YFeO3 in P63cm was studied in r2SCAN+U, for one domain at 0 K, where its abs(d_33) equals 0.1 pC/N.

Within G0W0@r2SCAN, orthorhombic MoO3 in Amm2, orthorhombic (gap: G0W0) is found to have a computed E_g^dir (G0W0, no excitonic effects) of 4.04 eV.

Within r2SCAN+rVV10, trigonal LuHfPO2 in P3m1, trigonal is found to have a formation energy of -2.97 eV per atom.

Ba4Bi2HgZnO12 in R-3 was studied in r²SCAN, where its magnetic moment equals 0.00 μ_B/atom.

Within LDA, U4WMo in P6/mmm is found to have an average volume per atom of 17.4 Å³/atom.

Within r2SCAN+U, CaV2O6 in P312 is found to have a shear modulus μ of 14 GPa and a modulus of elasticity in tension of 37.5 GPa.

Within r²SCAN, rhombohedral Cu9Cd3SnAs3S13 in R3, rhombohedral is found to have an incompressibility of 65 GPa.

tetragonal Be4AlAsSe4 in I-4, tetragonal was studied in r²SCAN, where its average volume per atom equals 18.4 Å³/atom.

Within r²SCAN, wurtzite AlAs in P63mc (temperature: 300) is found to have a lattice thermal conductivity along the most conductive direction at 300 K (BTE, r2SCAN) of 86.02 W/m·K, a direction-averaged phonon thermal conductivity of the isotopically pure crystal at 300 K from the Boltzmann transport equation with r2SCAN of 85.52 W/m·K, a r2SCAN BTE 4ph share of heat-carrying phonon scattering at T = 300 K of 19.0 %, a thermal-conductivity-weighted median phonon mean free path at 300 K from r2SCAN BTE calculations of 339.0 nm, a κ_lat along the a axis at 300 K from the phonon Boltzmann equation in r2SCAN of 86.02 W/m·K and a κ_lat,b (300 K, BTE, r2SCAN) of 86.02 W/m·K. As measured, AlAs (F-43m) has a thermal conductivity of 84 W/(m K) (bulk, approximate value).

Within r²SCAN, hexagonal Hf2Mo3Si in P63/mmc, hexagonal is found to have an incompressibility of 193 GPa.

trigonal CaMg8B12O3 in P3m1, trigonal was studied in r²SCAN, where its incompressibility equals 151 GPa.

orthorhombic Sc3Si5 in Fdd2, orthorhombic was studied in r2SCAN, from the optical spectrum, where its ħω_p (Drude) equals 3.22 eV.